Calculated properties

Compound	Symmetry	Method	Remark	Formation energy [eV/atom]	measured
trigonal Ti2ZrSe4Te2	No. 164	r2SCAN+D3(BJ)	-	-1.24	-
monoclinic KLa2NbO6	No. 12	MS2	doubtful: it includes the strain energy of another functional's geometry	-3.22	-
tetragonal Mn8FeCoZn2	No. 139	PET-OMat-S (machine-learned potential)	not the ground state	0.04	-
monoclinic Co2Ni2IrAl5	No. 10	PBEsol	-	-0.70	-
orthorhombic Ba4Ga3Ge	No. 25	r²SCAN	-	-0.52	-
cubic Zr3As4	No. 220	r²SCAN	-	-1.08	-
monoclinic Ca3MgGe6	No. 6	optB88-vdW	doubtful: it includes the strain energy of another functional's geometry	-0.30	-
tetragonal AuCuSb2O2Se2	No. 115	PBEsol	-	-0.58	-
PbHfS3	Pm-3m	PBEsol	-	-0.94	-
TiWGe	P4/nmm	PET-OMat-S (machine-learned potential)	-	-0.29	-
rhombohedral TiSn3S8	No. 166	r²SCAN	-	-0.70	-
tetragonal Au4Cu4Ge	No. 139	MACE-MPA-0 (machine-learned potential)	-	0.03	-
triclinic C16H4Br4N4	No. 2	rVV10	-	0.08	-
tetragonal BaCa2AlO4F	No. 140	PBEsol	-	-3.22	-
hexagonal BiSF	No. 186	BEEF-vdW	-	-1.35	-
monoclinic Zr4MnPdP2	No. 6	PBEsol	-	-0.92	-
orthorhombic Ta2Mn2FeAl	No. 63	r²SCAN	doubtful: it includes the strain energy of another functional's geometry	-0.18	-
trigonal Hf3SnSe7Te	No. 156	PET-MAD-S 1.6 (machine-learned potential)	doubtful: it includes the strain energy of another functional's geometry	-1.21	-
orthorhombic Na2InGaTe4	No. 38	WC	doubtful: it includes the strain energy of another functional's geometry	-0.48	-
NiAs-type vanadium(II) sulfide	-	PET-OMat-S (machine-learned potential)	-	-0.88	formation enthalpy = -188 kJ/mol (B8, 298 K)
tetragonal Y4PtNi3	No. 139	SevenNet-l3i5 (machine-learned potential)	-	-0.60	-
monoclinic LiCuAl2Se2S2	No. 5	r2SCAN-L	-	-1.07	-
monoclinic copper(II) diphosphate (Cu2P2O7)	No. 14	PBEsol	-	-1.65	-
monoclinic Hf4Zr4CN	No. 12	PBEsol	-	-0.60	-